Simulation summary

With PBEsol, we obtain for a neutral Hf-on-Nb antisite in Hf2NbCr2C5 (space group R3m) (40-atom cell, from the pure elements) a defect formation enthalpy ΔH_f of -0.75 eV.
With r2SCAN+D4, we obtain for a neutral Sb-on-In antisite (site 7 of 8) in In4P2AsSb (space group Pm) (32-atom cell, from the pure elements) (remark: doubtful: it includes the strain energy of another functional's geometry) a defect formation enthalpy ΔH_f of 2.08 eV.
With r2SCAN, we obtain for a neutral Si vacancy (site 4 of 5) in Sn3Ge4Si5 (space group Pm) (24-atom cell, from the pure elements) a defect formation enthalpy ΔH_f of 1.89 eV.
Calculations on a neutral B interstitial in Hf5Te8 (space group C2/m, no. 12) (26-atom cell, Hf-rich) with vdW-DF-cx (remark: doubtful: it includes the strain energy of another functional's geometry) yield a defect formation enthalpy ΔH_f of 1.85 eV.
Calculations on a neutral Si monovacancy (site 1 of 3) in Si6C5Ge (space group P-4m2, no. 115) (48-atom cell, from the pure elements) with PBEsol (remark: doubtful: a label or description may not fit the structure that was computed) yield a defect formation enthalpy ΔH_f of -2.02 eV.
With optB88-vdW, we obtain for a neutral Zr self-interstitial in Zr2NiAl8 (space group P4/mmm, no. 123) (44-atom cell, from the pure elements) (remark: doubtful: it includes the strain energy of another functional's geometry) a defect formation enthalpy ΔH_f of 0.37 eV.
Calculations on a neutral Sn-on-Pd antisite in PdSn2 (space group Fm-3m) (24-atom cell, Sn-rich) with HSE06 (remark: doubtful: it includes the strain energy of another functional's geometry) yield a defect formation enthalpy ΔH_f of 1.47 eV.
With LDA, we obtain for neutral Ta on the Ni site in Ta3Ni2 (space group I4/mmm, no. 139) (25-atom cell, Ta-rich) (remark: doubtful: it includes the strain energy of another functional's geometry) a defect formation enthalpy ΔH_f of 0.74 eV.